Calculated properties

r²SCAN gives Ba2AgGa [P4/mmm, No. 123] a CIELAB lightness of 72, a CIELAB a* of 9, a b* (CIELAB color) of -9 and a metric chroma C*ab of 13. r2SCAN+rVV10 predicts that La3GaO [Pm-3m] has a CIELAB lightness of 82, a CIELAB a* of 4, a b* (CIELAB color) of 0.00 and a metric chroma C*ab of 4. r²SCAN predicts that SrPdAuIn2 [P4/nmm] has a CIELAB lightness of 86, a CIELAB a* of 0.00, a b* (CIELAB color) of 10 and a metric chroma C*ab of 10. r²SCAN gives CaCu3Ga2 [Cmcm, No. 63] a CIELAB lightness of 83, a CIELAB a* of 1, a b* (CIELAB color) of 10 and a metric chroma C*ab of 10. r²SCAN predicts that Ca2Sc4As3O2 [I4/mmm, No. 139] has a CIELAB lightness of 52, a CIELAB a* of 2, a b* (CIELAB color) of -11 and a metric chroma C*ab of 11. r²SCAN predicts that Sc3AlGe2 [Immm, No. 71] has a CIELAB lightness of 72, a CIELAB a* of 5, a b* (CIELAB color) of 0.00 and a metric chroma C*ab of 5. r²SCAN predicts that ScCo4Zn8 [I4/mmm] has a CIELAB lightness of 77, a CIELAB a* of 4, a b* (CIELAB color) of 0.00 and a metric chroma C*ab of 4. r²SCAN predicts that BaAu [Pnma, No. 62] has a CIELAB lightness of 73, a CIELAB a* of -1, a b* (CIELAB color) of 25 and a metric chroma C*ab of 25. r²SCAN gives TiPt4Zn2Ga [P4/mmm, No. 123] a CIELAB lightness of 76, a CIELAB a* of 1, a b* (CIELAB color) of -3 and a metric chroma C*ab of 3. r²SCAN predicts that Sc6GeAs2S3 [C2/m, No. 12] has a CIELAB lightness of 66, a CIELAB a* of -1, a b* (CIELAB color) of 2 and a metric chroma C*ab of 2. r²SCAN predicts that Ta3Ru5 [Pbam, No. 55] has a CIELAB lightness of 79, a CIELAB a* of 0.00, a b* (CIELAB color) of -3 and a metric chroma C*ab of 3. r²SCAN gives La2YZn2Ga2 [R-3m] a CIELAB lightness of 84, a CIELAB a* of -1, a b* (CIELAB color) of 6 and a metric chroma C*ab of 6. r²SCAN predicts that BaScPt2Zn [I-4m2, No. 119] has a CIELAB lightness of 71, a CIELAB a* of 12, a b* (CIELAB color) of 3 and a metric chroma C*ab of 12. r²SCAN predicts that Sr2CaPd [Cmcm] has a CIELAB lightness of 82, a CIELAB a* of -4, a b* (CIELAB color) of 18 and a metric chroma C*ab of 19. r2SCAN+rVV10 predicts that Sr3Pt2Sb3 [Cmcm, No. 63] has a CIELAB lightness of 69, a CIELAB a* of 4, a b* (CIELAB color) of -1 and a metric chroma C*ab of 4. r²SCAN predicts that Y4RuRh2 [I4/mmm] has a CIELAB lightness of 73, a CIELAB a* of 3, a b* (CIELAB color) of -2 and a metric chroma C*ab of 3. r2SCAN+rVV10 predicts that Cs3Pb4Cl12 [Im-3, No. 204] has a CIELAB lightness of 37, a CIELAB a* of -5, a b* (CIELAB color) of 0.00 and a metric chroma C*ab of 5. r²SCAN predicts that Sc3Pd4Si4 [Immm, No. 71] has a CIELAB lightness of 76, a CIELAB a* of 0.00, a b* (CIELAB color) of 3 and a metric chroma C*ab of 3. r²SCAN gives Ca2Au4Zn3Sn [P-4m2, No. 115] a CIELAB lightness of 89, a CIELAB a* of -2, a b* (CIELAB color) of 2 and a metric chroma C*ab of 3. r²SCAN gives Ca2CuAg [Amm2, No. 38] a CIELAB lightness of 87, a CIELAB a* of -3, a b* (CIELAB color) of 7 and a metric chroma C*ab of 8. r²SCAN gives Zn13Ga3 [Amm2, No. 38] a CIELAB lightness of 80, a CIELAB a* of 0.00, a b* (CIELAB color) of -4 and a metric chroma C*ab of 4. r²SCAN gives Zr2Pd3Zn [P4mm] a CIELAB lightness of 74, a CIELAB a* of -1, a b* (CIELAB color) of 5 and a metric chroma C*ab of 5. r²SCAN predicts that Sc3AgC [Imma, No. 74] has a CIELAB lightness of 74, a CIELAB a* of -3, a b* (CIELAB color) of 2 and a metric chroma C*ab of 4. r²SCAN predicts that WRuRhPt [Pmmm] has a CIELAB lightness of 85, a CIELAB a* of 0.00, a b* (CIELAB color) of 0.00 and a metric chroma C*ab of 0.00. r²SCAN gives HfPt5Sb [P4/mmm, No. 123] a CIELAB lightness of 82, a CIELAB a* of -3, a b* (CIELAB color) of -6 and a metric chroma C*ab of 6. r²SCAN predicts that Ba2NiPdN [P4/mmm] has a CIELAB lightness of 73, a CIELAB a* of 1, a b* (CIELAB color) of -1 and a metric chroma C*ab of 1. r²SCAN predicts that Zr2ZnB2 [Cmmm, No. 65] has a CIELAB lightness of 74, a CIELAB a* of -1, a b* (CIELAB color) of 2 and a metric chroma C*ab of 3. r²SCAN predicts that ScMg4Ga5 [P4/mmm] has a CIELAB lightness of 88, a CIELAB a* of 2, a b* (CIELAB color) of 6 and a metric chroma C*ab of 6. r²SCAN gives Sc2FePd [P4/mmm, No. 123] a CIELAB lightness of 76, a CIELAB a* of 4, a b* (CIELAB color) of 8 and a metric chroma C*ab of 8. r²SCAN gives Y3Mg4Cu2 [C2/m, No. 12] a CIELAB lightness of 82, a CIELAB a* of 0.00, a b* (CIELAB color) of 4 and a metric chroma C*ab of 4. r²SCAN predicts that Ti6RhAs2 [P-62m, No. 189] has a CIELAB lightness of 79, a CIELAB a* of 3, a b* (CIELAB color) of 6 and a metric chroma C*ab of 7. r²SCAN gives CaCuZn11 [C2/m, No. 12] a CIELAB lightness of 88, a CIELAB a* of 0.00, a b* (CIELAB color) of 0.00 and a metric chroma C*ab of 0.00.